Calculated properties

formula & symmetry & system & functional & remark & result \\
\hline
4H-silicon carbide & - & selenium on the carbon site (SeC), on the hexagonal site of C, net spin 1 μB at charge +1 and 0 μB at charge 0 & r2SCAN meta-GGA & - & ΔQ (+1/0) 1.08 amu^½ Å; largest single-atom relaxation between charge states +1 and 0 0.15 angstrom \\
zinc-blende Si$_{0.5}$Ge$_{0.5}$ & F$\bar{4}$3m & sulfur on the silicon site (SSi), an ordered alloy, net spin 1 μB at charge +1 and 0 μB at charge 0 & HISS & - & ΔQ (+1/0) 0.52 amu^½ Å; largest single-atom relaxation between charge states +1 and 0 0.01 angstrom \\
an O vacancy near the interface of amorphous Al2O3 on amorphous InGa3Zn2O8 & - & 0.7 Å into the amorphous Al2O3 from interface 1, at a site bonded to 3 Al & HSE06 hybrid DFT & one site in one model; one charge is only metastable; a lower structure may be missing; this method missed its lab check; includes rebonding & ΔQ (+2/0) 14.1 amu^½ Å \\
β-Si3N4 & P63/m & Sb on Si's site, net spin 0 μB at charge -1 and 1 μB at charge -2 & HSE06 hybrid DFT & it has rearranged away from the named sites & ΔQ (-1/-2) 2.35 amu^½ Å; largest single-atom relaxation between charge states -1 and -2 0.18 angstrom \\
monoclinic hafnia & - & interstitial cobalt atom (Co$_\text{i}$), net spin 2 μB at charge +3 and 1 μB at charge +2 & DD-r²SCAN & - & ΔQ (+3/+2) 1.91 amu^½ Å; largest single-atom relaxation between charge states +3 and +2 0.07 angstrom \\
quartz (silica) & P3$_2$21 & interstitial silver atom (Ag$_\text{i}$), net spin 1 μB at charge +2 and 0 μB at charge +1 & HISS & - & ΔQ (+2/+1) 2.66 amu^½ Å; largest single-atom relaxation between charge states +2 and +1 0.19 angstrom \\
germanium (Ge) & - & bismuth-vacancy complex (BiGe–VGe), net spin 1 μB at charge -2 and 0 μB at charge -3 & HSE06 hybrid DFT & depends on the cell's size & ΔQ (-2/-3) 1.56 amu^½ Å; largest single-atom relaxation between charge states -2 and -3 0.06 angstrom \\
IGZO (InGaZnO$_4$) & P2/m & missing gallium atom (VGa), with its cations ordered, net spin 0 μB at charge -1 and 1 μB at charge -2, in a metastable form at charge -1 & r2SCAN meta-GGA & one charge is never the lowest (negative U); the same atoms are lower as another defect; a lower electronic state was found; less sure for a partly filled level & ΔQ (-1/-2) 0.80 amu^½ Å; largest single-atom relaxation between charge states -1 and -2 0.04 angstrom \\
alpha-aluminum oxide & - & interstitial ruthenium atom (Ru$_\text{i}$), net spin 2 μB at charge +4 and 1 μB at charge +3 & r2SCAN meta-GGA & the same atoms are lower as another defect; it has rearranged away from the named sites; an unsure charge correction & ΔQ (+4/+3) 1.05 amu^½ Å; largest single-atom relaxation between charge states +4 and +3 0.08 angstrom \\
As vacancy near where Al$_2$O$_3$ meets the cation-terminated (001) face of In$_{0.5}$Ga$_{0.5}$As & - & 1.9 Å into the In0.5Ga0.5As from interface 2, the lower cation-terminated (001) face of In0.5Ga0.5As against Al2O3, at a site bonded to 2 Ga + 2 In & HSE06 hybrid DFT & one site in one model; includes a wider rearrangement of the stack; the defect moves or rebonds away from this site; this method missed its lab check; includes rebonding & ΔQ (+3/+1) 20.1 amu^½ Å \\
near-interface N dangling bond with three Ga back bonds for Si$_3$N$_4$ on polar-oriented GaN & - & 1.0 Å into the GaN from interface 2, the N face, (000-1), of GaN against Si3N4 & HSE06 hybrid DFT & one site in one model; a metastable level; the defect moves or rebonds away from this site; a nearby site is lower; a lower state of another sort isn't counted; this method failed its lab check on Si and SiC; includes rebonding & ΔQ (+1/0) 6.6 amu^½ Å \\
monoclinic gallium(III) oxide & - & chromium on the gallium site (CrGa), on the Ga site with 6 O neighbours at a mean 2.00 Å, net spin 1 μB at charge +2 and 2 μB at charge +1, in a metastable form at charge +2 & DD-r²SCAN & may be a broken-symmetry spin state & ΔQ (+2/+1) 2.76 amu^½ Å; largest single-atom relaxation between charge states +2 and +1 0.25 angstrom \\
O vacancy near the interface of SiO$_2$ on the polar faces of GaN & - & 5.9 Å into the amorphous SiO2 from interface 2, the N face, (000-1), of GaN against SiO2, at a site bonded to 2 Si & HSE06 hybrid DFT & one site in one model; includes a wider rearrangement of the stack; not converged with the cell's size; this method missed its lab check; includes rebonding & ΔQ (+2/0) 26.2 amu^½ Å \\
wurtzite GaN & P63mc & Rh on Ga's site, net spin 1 μB at charge +1 and 2 μB at charge 0 & r2SCAN meta-GGA & - & ΔQ (+1/0) 1.41 amu^½ Å; largest single-atom relaxation between charge states +1 and 0 0.14 angstrom \\
zinc oxide (ZnO) & - & palladium on the zinc site (PdZn), net spin 2 μB at charge +2 and 3 μB at charge +1 & HISS & - & ΔQ (+2/+1) 7.09 amu^½ Å; largest single-atom relaxation between charge states +2 and +1 0.91 angstrom \\
hexagonal lanthana & - & missing lanthanum atom (VLa), net spin 1 μB at charge 0 and 0 μB at charge -1, in a metastable form at charge 0 & HSE06 hybrid DFT & the same atoms are lower as another defect & ΔQ (0/-1) 3.81 amu^½ Å; largest single-atom relaxation between charge states 0 and -1 0.30 angstrom \\